At the r2SCAN+rVV10 level, RuMo2Se4 (P1) shows a magnetic moment per atom of 0.00 μB per atom.

According to r2SCAN+D4, AsSe2 (C2) has an E_form of -0.10 eV atom⁻¹.

According to HSE06, CsSrP (P4/nmm) has a hole density-of-states effective mass (HSE06) of 2.18 m0, a p-type Fermi surface complexity factor calculated with the HSE06 hybrid functional of 2.8, a HSE06 hole effective mass along the lightest direction of 0.57 m0, a maximum effective mass of holes over all directions with the HSE06 hybrid functional of 2.02 m0, a HSE06 minimum direct VB1–VB2 splitting near the VBM of 0.00 eV and an assured N_v*K* for holes (HSE06) of 2.8.

According to Boltzmann equation in r2SCAN+rVV10, with S's mass set to 101.3, CdGaSbS (Pmn21) (temperature: 300, mass of: S, mass: 101.3) has an average lattice thermal conductivity at room temperature (BTE, r2SCAN) with the atomic mass of one element changed of 7.00 W/(m K), a lattice thermal conductivity along the most conductive direction at room temperature (BTE, r2SCAN, atomic mass of one element changed) of 8.01 W/(m K), a κ_lat along the lowest-conductivity axis (T = 300 K, BTE, r²SCAN, mass of one atomic species changed) of 6.09 W/(m K), a κ_L,max/κ_L,min at room temperature (r²SCAN, BTE, mass of one element modified) of 1.31, a mean phonon thermal conductivity of the isotopically pure crystal at room temperature from the Boltzmann transport equation in r2SCAN, with the mass of one element altered of 7.09 W/(m K) and a r²SCAN BTE mode-averaged phonon linewidth normalized by frequency at room temperature with mass substitution on one element of 1.10 %.

According to a photodiode's simulation (drift-diffusion, with HSE06's gap and AMSET on r2SCAN's bands), Ba3Si2B6O16 (P-1) has a η × f_3dB of 0.00 GHz and a QE (λ = 430 nm) of 0.00 %.

At the r2SCAN level, KPt2Ge2 (C2/c) shows a ρ_calc of 8.36 g cm⁻³, an energy above the convex hull of competing phases of -22 meV per atom, a cohesive energy of 4.52 eV atom⁻¹ and a density of states at the Fermi level of 0.31 per eV per atom.

According to Boltzmann equation in r2SCAN+U, with Ga's mass set to 27, Ga2VO4 (P4122) (temperature: 300, grain: 50, mass of: Ga, mass: 27.0) has an average frequency-normalised phonon broadening at room temperature from Boltzmann transport in r2SCAN+U with a modified mass for one element of 0.61 %, a relative coherence contribution to the lattice thermal conductivity at room temperature (BTE, r2SCAN+U, mass of one element modified) of 2.04 %, a τ_4ph⁻¹/τ_tot⁻¹ of heat-carrying modes (300 K, BTE, r²SCAN+U, modified mass for one element) of 2.1 % and a phonon MFP at 50% κ_L accumulation at room temperature from the r2SCAN+U BTE with the atomic mass of one element modified of 145.2 nm.

At the r2SCAN+rVV10 level, CsHg2Br4 (P1) shows an E_form of -0.93 eV atom⁻¹.

At the r2SCAN level, a Co5Ir2(20-1) slab (C2/m) shows a vacuum work function of 4.41 eV.

According to r2SCAN, K2VS2F (P2/m) has a bulk modulus B of 13 GPa.

According to r2SCAN, a Sr6MgSn(BO3)6(10-11) slab (R-3) has a surface formation energy of 1.06 J m⁻².

At the r2SCAN level, A15 Nb3Si shows a modulus of rigidity (G) of 77 GPa and an elastic modulus of 203 GPa.

At the HSE06 level, Mg4HgS5 (R3m) shows an E_form of -1.30 eV atom⁻¹.

According to r2SCAN, iron(III) tantalate (P2/c) has a ρ_calc of 7.63 g cm⁻³, an energy above the convex hull of competing phases of 1 meV per atom and a cohesive energy of 6.50 eV atom⁻¹.

At the r2SCAN level, the (10-2) surface of La2ZnIrO6 (P21/c) shows a surface formation energy of 1.31 J m⁻².

At the r2SCAN+rVV10 level, La3Ga3Al (Imm2) shows an E_form of -0.68 eV atom⁻¹.